Simulation summary

Crystal; Symmetry; Functional; Average volume per atom [Å³ per atom]
MgPbO2; No. 99; rVV10; 18.1
CoPdNiSi6; No. 44; r2SCAN; 13.6